Computed values

When monoclinic Al₃B₅N₈ (#5) is calculated with PET-OMat-S (machine-learned potential), the E_form is -1.1 eV atom⁻¹.
We ran SevenNet-0 (machine-learned potential) on orthorhombic Co₂NiCu₂ (#71) and found that its E_form is 0.1 eV atom⁻¹.
When stannite CuZn₂InS₄ is calculated with PET-MAD-S 1.6 (machine-learned potential), the E_form is -0.8 eV atom⁻¹.
When rhombohedral HAsTe₃ (#148) is calculated with PET-OMat-S (machine-learned potential), the E_form is 0.3 eV atom⁻¹.